First-principles data

Ge1 O1 S2 Sr1 (P2$_1$2$_1$2$_1$) by r²SCAN => static dielectric constant ε$_0$ 9.3
In1 Ni2 Pr2 (P4/mbm) by r²SCAN => square root of the mean-square Fermi velocity 0.42 ×10⁶ m/s, Allen–Dynes logarithmically averaged phonon energy 10 meV, Allen–Dynes root-mean-square phonon frequency ω$_2$ 12 meV, λ⟨ω²⟩ 73 meV², λ-weighted median phonon energy 10 meV, high-energy cut-off of the phonon spectrum 21 meV
Al1 As1 Ga1 P1 (R3m), 600 K by r²SCAN => grain-interior phonon thermal conductivity parallel to a at 100 nm grain size 11 W m-1 K-1, lattice thermal conductivity κ$_L$ of an individual 100 nm crystallite along the b axis 11 W m-1 K-1, c-axis κ$_{ph}$ within one 100 nm crystallite 9.1 W m-1 K-1
Al1 Cu1 S2 (P$\bar{4}$m2) by r²SCAN => shortest Al–S bond length 2.27 Å, shortest Cu–S bond length 2.29 Å
Ba2 Mn1 S3 (Pnma) by HSE => ion-clamped dielectric constant 4.83, real part of the refractive index 2.20, birefringence Δn 0.038, R (below E$_g$) 0.140, electronic contribution to the polarizability 21.6 Å³ per formula unit
Ti1 W3 (Fm$\bar{3}$m) by PBEsol + SOC => EPC constant λ 0.34, share of the total EPC constant due to the three lowest-frequency phonon branches 31 %, superconducting critical temperature T$_c$ 0.00 K, superconducting Tc from anisotropic theory 0.00 K, electronic specific heat coefficient γ including electron-phonon enhancement 10 mJ/(K² mol of formula units), spin-summed density of states at the Fermi energy 0.82 per eV per atom
Al1 N2 Sc3 (P6$_3$/mmc) by r²SCAN => mean phonon frequency ⟨ω⟩ for Sc atoms 270 cm^-1, mean phonon frequency ⟨ω⟩ for Al atoms 182 cm^-1, mean phonon frequency ⟨ω⟩ for N atoms 473 cm^-1
Bi1 In2 Te1 (R$\bar{3}$m) by PBEsol + SOC => energy below which phonons contribute half of the electrical resistivity at 77 K 7.4 meV
Li$_2$SO$_4$·H$_2$O (P2$_1$) by r²SCAN (remark: signs depend on the cell's orientation) => NLO coefficient d22 -0.26 pm/V, NLO coefficient d23 0.23 pm/V, NLO coefficient d16 0.12 pm/V, NLO coefficient d14 -0.04 pm/V
2H-WTe2 (P63/mmc), holes by r2SCAN + SOC (remark: The undoped crystal's own electrons and holes change the coefficient by 10 μV/K or more up to 10¹⁹ per cm³ at 900 K, and the second set's often at heavier doping and lower temperature too. Those values hang on the gap, and on giving electrons and holes the same relaxation time. r2SCAN usually makes a gap too narrow. HSE06 gives these bands a gap of 0.98 eV) => peak thermoelectric power factor per relaxation time at room temperature 7.2 ×10¹⁰ W/(m K² s), peak thermoelectric power factor per relaxation time at 600 K 17 ×10¹⁰ W/(m K² s), peak thermoelectric power factor per relaxation time at 900 K 28 ×10¹⁰ W/(m K² s)
La2CoAlO6 (R-3) by r2SCAN+U => mean polar LO phonon energy 64 meV
CuScTe2 (C2/m) by r2SCAN+rVV10 => rms vibrational amplitude of Te in the a direction at 298 K 0.095 Å, u$_{rms}$(Te) along b at 298 K 0.099 Å, rms displacement of Te along c at 298 K 0.097 Å